DFT results

* the reaction Mo(N(CH3)2)4* + H* → Mo(N(CH3)2)3* + HN(CH3)2* on Si-terminated Mo3Si(110): harmonic transition-state theory on rev-vdW-DF2 (remark: this method missed its lab check on barriers; the program warned about an electronic state; only an estimate, as no saddle converged) log10 of the backward rate constant in site⁻¹ s⁻¹ at 300 °C and unit coverages -19.8
* AlH(CH3)2F adsorbed on Al-terminated γ-TiAl(110): rev-vdW-DF2 (remark: this method missed its lab check; some starts fell apart, so it may be short-lived) E_form using solid Al and CH4, HF and H2 gases as references -1.53 eV
* MgF2 (bulk) in P42/mnm, etch reaction MgF2(s) + 2 HCl(g) → MgCl2(g) + 2 HF(g): RPBE//r2SCAN+rVV10 (remark: only r2SCAN+rVV10 has a lab check's verdict) ΔE_rxn per atom removed (overall reaction) 2.69 eV
* a-In-Ga-O (cation ratio In:Ga = 3:1), O atom (bonded to 3 In and 1 Ga; 3.53 Å from the defect) at an O vacancy (charge 0; the missing O was bonded to 3 In and 1 Ga; nearest metals Ga at 1.6 Å, In at 1.9 Å, In at 2.4 Å, In at 2.5 Å and In at 3.7 Å): HSE06 on r2SCAN geometries (remark: such values missed their lab check; a learned potential made the glass) ¹⁷O NMR quadrupolar coupling parameter C_Q 2.03 MHz
* β-trisilicon tetranitride in P63/m, hexagonal, Se_N center, 2c (on the threefold axis) N site, charge +1, no free-carrier scattering, 1e20 defects/cm³, averaged over directions: r2SCAN + T-matrix and Boltzmann transport (remark: this method missed its lab check on dopants that give free carriers; the defect's scattering is probably a little low; this method makes the pure crystal's conductivity far too high) κL (300 K, boundary MFP 20 nm) 18.5 W/(m·K), κL (300 K, boundary MFP 100 nm) 35.8 W/(m·K), κL (300 K, boundary MFP 1000 nm) 57.4 W/(m·K)
* the 180° domain wall on (11-20) in wurtzite ZnS, the armchair inversion boundary, at -2% biaxial strain across the polar axis: DFT (PBEsol) (remark: not checked against measurements) domain wall energy 214.5 mJ/m², Ea for one-step motion of the whole domain wall, per unit area 160.4 mJ/m², polarization difference across the domain wall 136.3 μC/cm2
* aluminium nitride in P63mc, hexagonal, IDB* inversion domain boundary on (10-10), repeated every 30 Å: r2SCAN meta-GGA (remark: not checked against measurements) calculated BGN 0.088 eV, valence-band offset relative to the perfect crystal (positive when the edge is higher) 0.076 eV, CBM shift relative to the perfect crystal -0.013 eV
* gaseous SiMe2(OtBu)⁺, singlet, cation of: (tert-butoxo)dimethylsilicon: ωB97X-D3(BJ) zero-point energy correction 5.485 eV
* 0.25 ML O(hcp)/Ru(0001)-(2×2), surface Ru atom (bonded to H, O and 9 Ru; 1.1 Å below the adsorbate-free surface's top heavy atom; one of 6 alike) beside reacted trisilylamine (split into H4NSi3 (on O and Ru) and 5 × H (on Ru)), coverage 0.99 per nm²: r2SCAN+rVV10 (remark: other products may be lower) bond length d(Ru-H) 1.96 Å, bond length d(Ru-O) 2.01 Å, shortest Ru–Ru bond 2.56 Å, longest Ru–Ru bond length 2.84 Å
* a-In-Zn-O (cation ratio In:Zn = 1:3), O atom (of a hydroxyl; neighbours Zn at 1.93 Å (which has 4 O), Zn at 2.06 Å (3 O), In at 2.34 Å (6 O); H at 0.983 Å; 0.98 Å from the defect) at interstitial H (charge -1; as a hydroxyl; nearest metals Zn at 2.2 Å, Zn at 2.4 Å, Zn at 2.4 Å, In at 2.6 Å and Zn at 2.7 Å): r2SCAN ΔSCF (remark: a learned potential made the glass; it may ionize in a larger cell; metals trap two of the electrons, and in HSE06 such forms are almost never as stable as charge +1; includes a lasting rearrangement of the glass; without the cell's charged background, about 0.2 eV higher per unit of positive charge) XPS chemical shift ΔEb of the O 1s level relative to its mean in the defect-free film 1.67 eV
* gaseous TiCl2(NEtMe), name: dichloro(ethylmethylamido)titanium: r2SCAN-D4//ωB97X-D3(BJ) (remark: not checked against measurements) vertical ionization potential 7.40 eV, adiabatic ionisation potential (AIP) for forming the rearranged cation 7.08 eV, vertical electron affinity (VEA) 0.64 eV, AEA 1.08 eV, vertical photodetachment energy of the anion 1.57 eV
* monoclinic HfO2 in P21/c, N on O's site next to N on O's site, charge +1, spin 1/2, on the O site with 3 Hf at a mean 2.08 Å and the O site with 3 Hf at a mean 2.08 Å, about C1 symmetry, nucleus: Hf with 6 O at 2.06 to 2.27 Å and 1 N at 2.20 Å, 3.01 Å from the atom with the most spin: HSE06 hybrid DFT (remark: the isotropic part lacks core polarization) principal component of A(¹⁷⁷Hf) with the smallest absolute value 82.7 MHz, ¹⁷⁷Hf A-tensor eigenvalue of intermediate magnitude 83.0 MHz, ¹⁷⁷Hf A-tensor eigenvalue of largest magnitude 99.9 MHz
* amorphous InGaZnO4 generated with a cooling rate of 270 K/ps, O atom (of a hydroxyl; neighbours Ga at 1.89 Å (which has 4 O), Zn at 2.00 Å (4 O), In at 2.48 Å (6 O); H at 1.017 Å; 1.02 Å from the defect) at interstitial H (charge +1; as a hydroxyl; nearest metals Zn at 2.4 Å, In at 2.6 Å, Ga at 2.6 Å, In at 2.8 Å and In at 2.9 Å): LAK with a full core hole on r2SCAN geometries (remark: such values missed their lab check; a learned potential made the glass) change in oxygen K-edge X-ray absorption onset energy from that of the same atom without the defect 1.72 eV, change in oxygen K-edge X-ray absorption centroid energy from that of the same atom without the defect 1.57 eV
* amorphous indium gallium zinc oxide with an atomic ratio of In:Ga:Zn = 1:1:2, O atom (bonded to 2 In and 2 Zn; 3.65 Å from the defect) at an O vacancy (charge 0; the missing O was bonded to 3 In and 1 Zn; nearest metals In at 1.8 Å, Zn at 1.8 Å, In at 2.2 Å, In at 2.9 Å and Zn at 3.7 Å): r2SCAN meta-GGA (remark: not checked against measurements; a learned potential made the glass; with the core hole its sign may differ) O 1s XPS binding energy shift (initial-state approximation) referenced to the mean of all O sites in the defect-free film -0.06 eV, O 1s binding energy shift without final-state effects, relative to the same atom in the absence of the defect -0.03 eV
* ZrIn2 in I41/amd, tetragonal, r2SCAN structure: r2SCAN + Boltzmann transport with a constant mean free path (remark: this method missed its lab check) apparent carrier density 1/(e·abs(⟨RH⟩)) at 295 K 2.43 ×10²² cm⁻³, Hall mobility at 295 K divided by the mean free path in nm 1.06 cm² V⁻¹ s⁻¹
* isolated neutral H–Sc atom pair, lowest electronic state found, head-on collision, by centre-of-mass energy: scalar-relativistic r2SCAN (remark: not checked against measurements) distance of closest approach at 1 eV 1.184 Å, distance of closest approach at 3 eV 1.080 Å, distance of closest approach at 10 eV 0.877 Å, distance of closest approach at 30 eV 0.654 Å, distance of closest approach at 100 eV 0.4407 Å, distance of closest approach at 300 eV 0.2758 Å
* Mo in Im-3m, step along [010] on the (100) surface, unreconstructed, one layer high, from the vicinal (701) surface with terraces 10.9 Å wide: DFT (PBEsol) drop in ledge energy per repeat length on geometry optimization 68 meV, number of extra broken bonds per step period relative to the terraces (3.25 Å cutoff) 1, unit cell length along the step edge 3.13 Å, step height h 1.56 Å
* single interstitial Ni atom in a-Si3N4, charge -1, mean over cells' lowest sites: r2SCAN meta-GGA (remark: this method missed its lab check; a learned potential made the glass; the guest binds to a flaw of the glass in some cells; charge or spin leaves the guest in some cells) d_min(Ni–X), X = any neighbouring atom 1.95 Å
* wurtzite AlN with Gd on 33.3% of the cation sites, (0001) film at +1% biaxial strain, one quasi-random Al32Gd16N48 cell: r2SCAN meta-GGA (remark: not checked against measurements) static dielectric constant perpendicular to c at fixed strain 11.01, static dielectric constant along c at fixed strain 14.48
* monoclinic zirconium(IV) oxide in P21/c, monoclinic, Bi_Zr center, in its lowest form at each charge: HSE06 hybrid DFT (remark: not checked against measurements) algebraically smallest eigenvalue of Pij, the elastic dipole tensor, in the +1 charge state with EF at the valence-band edge (positive if the crystal expands) 0.2 eV, middle of the three eigenvalues of the elastic dipole P, charge state q = +1, Fermi level pinned at the VBM, P > 0 for expansion 4.2 eV, maximum principal elastic dipole, charge +1, EF − E_VBM = 0 (positive for expansion) 7.3 eV
* Cu2O(100) with 5.6 bridging OH/nm² (model of native copper oxide), reaction AcOH → OAc* + H* (by O-H scission; AcOH = acetic acid), 1.43 nm² cell, gas at 10 Pa: transition-state theory on rev-vdW-DF2//r2SCAN+rVV10 (remark: this method missed its lab check on sticking probabilities; the product can fall back, so it assumes a further step that takes 1 s; with estimated vibrations) log10 of the net rate per site in s⁻¹ at 150 °C, for this reaction in the absence of competing ones -8.6, log10 of the net rate per site in s⁻¹ at 250 °C, for this reaction in the absence of competing ones -9.6, log10 of the net rate per site in s⁻¹ at 350 °C, for this reaction in the absence of competing ones -10.2, log10 of the net rate per site in s⁻¹ at 450 °C, for this reaction in the absence of competing ones -10.7
* gaseous ZnBrI, name: bromoiodozinc: B2GP-PLYP-D3(BJ)//ωB97X-D3(BJ) (remark: not checked against measurements) first adiabatic ionization energy 9.81 eV, AEA 1.24 eV
* germanium-doped tetragonal-phase Hf0.5Zr0.5O2 (P42/nmc), doping level 6.25% of cation sites, stress-free, one quasi-random Hf15Zr15Ge2O64 cell: r2SCAN meta-GGA (remark: not checked against measurements) calculated bandgap (counting any defect levels) 4.8 eV
* gas-phase dissociative ionization e⁻ + AlMe2I → AlMeI⁺ + CH3 + 2 e⁻: ωB97M-V//ωB97X-D3(BJ) (remark: not checked against measurements) 0 K thermochemical threshold energy 10.18 eV